First-principles data

H interstitial in amorphous In-Ga-Zn-O (In:Ga:Zn = 1:2:1), 171-atom sample no. 2 by HSE06 + transition-state theory with r2SCAN prefactors (remark: a learned potential made the glass; the activation energy is too high, to judge by measurements) → Ea from an Arrhenius fit of the defect diffusivity over 100–400 °C, charge state +1 1.23 eV, common logarithm of the pre-exponential diffusion constant D₀ in cm² s⁻¹, charge state +1, 100 to 400 °C -2.3
H interstitial in amorphous In-Si-Zn-O (In:Si:Zn = 3:1:2), 145-atom sample no. 4 by HSE06 + transition-state theory with r2SCAN prefactors (remark: a learned potential made the glass; the activation energy is too high, to judge by measurements on In-Ga-Zn oxides) → Ea from an Arrhenius fit of the defect diffusivity over 100–400 °C, charge state +1 1.13 eV, common logarithm of the pre-exponential diffusion constant D₀ in cm² s⁻¹, charge state +1, 100 to 400 °C -1.4
an O vacancy in amorphous Ga-Zn oxide (Ga:Zn = 5:1), 174-atom sample no. 5 by HSE06 + transition-state theory with r2SCAN prefactors (remark: a learned potential made the glass; not checked against measurements; corrected for the glass's own relaxation) → Ea from an Arrhenius fit of the defect diffusivity over 100–400 °C, charge state +2 1.34 eV, common logarithm of the pre-exponential diffusion constant D₀ in cm² s⁻¹, charge state +2, 100 to 400 °C -2.1
oxygen vacancy in amorphous In2O3, 180-atom sample no. 2 by DD-PBE0 + transition-state theory with r2SCAN prefactors (remark: a learned potential made the glass; not checked against measurements; corrected for the glass's own relaxation) → Ea from an Arrhenius fit of the defect diffusivity over 100–400 °C, charge state +2 1.32 eV, common logarithm of the pre-exponential diffusion constant D₀ in cm² s⁻¹, charge state +2, 100 to 400 °C -0.7
hydrogen interstitial in a-SnO2, 156-atom sample no. 6 by DD-PBE0 + transition-state theory with r2SCAN prefactors (remark: a learned potential made the glass; the activation energy is too high, to judge by measurements on In-Ga-Zn oxides) → Ea from an Arrhenius fit of the defect diffusivity over 100–400 °C, charge state +1 1.31 eV, common logarithm of the pre-exponential diffusion constant D₀ in cm² s⁻¹, charge state +1, 100 to 400 °C -1.9
interstitial H in amorphous In-Si-O with an In/Si atomic ratio of 5/1, mean over samples by r2SCAN + transition-state theory (remark: a learned potential made the glass; the activation energy is too high, to judge by measurements on In-Ga-Zn oxides) → Ea from an Arrhenius fit of the defect diffusivity over 100–400 °C, charge state +1 1.30 eV